Calculated properties

According to HISS, near-interfacial V_O in an amorphous Al2O3/In3GaZn2O8 bilayer, both layers amorphous (mixed Ga/In/Zn coordination (1/1/2), 6.8 Å inside a-In3GaZn2O8 from interface 1) (remark: one site in one model; shallow levels aren't counted; includes a wider rearrangement of the stack; a lower structure may be missing) has a thermodynamically stable charge state with E_F at the valence band maximum of amorphous In3GaZn2O8 of 2 e and a defect charge state with the Fermi level at the conduction band edge of amorphous In3GaZn2O8 of 0.00 e.
According to TASK, an O vacancy with added S near the interface of amorphous HfO2 on amorphous In3GaZn2O8 (0.1 Å into the amorphous HfO2 from interface 1) (remark: one site in one model; shallow levels aren't counted; includes a wider rearrangement of the stack) has a thermodynamically stable charge state with E_F at the valence band maximum of amorphous In3GaZn2O8 of 4 e and a defect charge state with the Fermi level at the conduction band edge of amorphous In3GaZn2O8 of 0.00 e.